Computed values

## CoNi3Si4 (space group R3)
LDA results
volume: 10.6 Å³ per atom

## HfV₂C₂Si (space group No. 156)
PET-OMat-S (machine-learned potential) results
volume: 12.1 Å³ per atom